Computed values

Formula & Space group & Case & Method & Cd magnetic moment [Bohr magnetons] & Relaxation volume [Å3] & d_min(Cd-Si) [Å] & d_min(Cd-Mo) [Å] \\
\hline
molybdenum disilicide (MoSi2) & #139 & added Cd atom, on a Si site, having kicked out the Si atom & r²SCAN & 0 & 27.1 & 2.52 & 2.69 \\